Simulation summary

Compound  Space group  Functional  Result
CuAs₂O₆  C2/m  r2SCAN shifted to the HSE06 gap  onset of direct absorption at 1 per μm 4.30 eV; computed onset above band gap 0.66 eV; onset of direct absorption at 10 per μm 4.53 eV; direct absorption at 589 nm 0.00 per μm; efficiency of an ideal solar cell 0.5 μm thick by direct absorption 0.2 %
MgPdGa₄  Cmcm  r2SCAN  quadrupole coupling size (Pd) 9.15 MHz; highest NQR line (Pd) 2.63 MHz
AgPuO₃  Pnma  r2SCAN+U  sizes of spin moments (with spin-orbit coupling, Pu) 2.60 μB; net spin moment (with spin-orbit coupling) 2.85 μB per formula unit
Sc6NiIn2  P-62m  r2SCAN  electrons per atom (filled shells, In 5p) 2.8; band centre from the Fermi level (filled shells, In 5p) -1.87 eV
Gd₂O₂(SeO₄)  I4̄2m  HSE06  computed band gap 5.6 eV
Ru₂PdPt₈  C2/m  r2SCAN  elastic constant (C46) -1.5 GPa
Ba₂AlSbSe₅  Cmc2₁  r2SCAN+rVV10  bulk modulus 41 GPa
Ba₂MgRh₂  Immm  r2SCAN  electrons per atom (filled shells, Ba 5p) 6.0; band centre from the Fermi level (filled shells, Ba 5p) -13.59 eV; electrons per atom (filled shells, Rh 4d) 9.0; band centre from the Fermi level (filled shells, Rh 4d) -1.62 eV
Sc₃ZrN₄  Cmmm  r2SCAN  field gradient Vzz (Zr) -0.97 ×10²¹ V/m²; field gradient's asymmetry (Zr) 0.32; quadrupole coupling size (Zr) 4.12 MHz; highest NQR line (Zr) 1.21 MHz
LaBi₂O₄F  P4/mmm  HSE06  computed band gap 2.1 eV
Ba₂Ge₂Se₅  Pnma  r2SCAN+rVV10  bulk over shear modulus 1.77; longitudinal sound speed 3.17 km/s; transverse sound speed 1.80 km/s; mean sound speed 2.00 km/s; Debye temperature 193 K; minimum lattice thermal conductivity 0.40 W/(m K)
ScTaRh₂Sb₂  Pmn2₁  r2SCAN shifted to the HSE06 gap  computed onset above band gap 0.76 eV; onset of direct absorption at 10 per μm 2.19 eV; direct absorption at 589 nm 5.4 per μm; efficiency of an ideal solar cell 0.5 μm thick by direct absorption 13.6 %